Calculations on intact adsorbed dicobalt hexacarbonyl tert-butylacetylene on amorphous SiO2 with a surface Si-CH3 density of 4.1 nm⁻² (coverage 0.69 per nm²) with r2SCAN on r2SCAN+rVV10 geometries (remark: one small patch, and a learned potential made the glass) yield a shift of the vacuum level by the adsorbate (relative to the adsorbate-free surface) of 0.44 eV.